Computed values

Crystal	System	Method	Result
non-polar orthorhombic (Pbcn) HfO2 with uncompensated vacancies on 3.12% of the O sites	clamped to the polar phase's (001) plane at -2% biaxial strain, in its own lowest orientation, Hf32O62 cell	r²SCAN+rVV10	effective coordination number of Hf 5.6; average bond distance of Hf to its bonded neighbors 2.074 Å; effective coordination number of O 2.9; average bond distance of O to its bonded neighbors 2.075 Å
orthorhombic (oIII, Pca2_1) Hf0.5Zr0.5O2 with 1.56% of its oxygen sites left vacant without charge compensation	lattice-matched to the polar phase's (111) plane under -2% biaxial strain, own minimum-energy orientation, cation disorder from a single Hf16Zr16O63 SQS	r²SCAN+rVV10	effective coordination number of Hf 6.8; average bond distance of Hf to its bonded neighbors 2.118 Å; effective coordination number of Zr 6.6; average bond distance of Zr to its bonded neighbors 2.129 Å; effective coordination number of O 3.4; average bond distance of O to its bonded neighbors 2.122 Å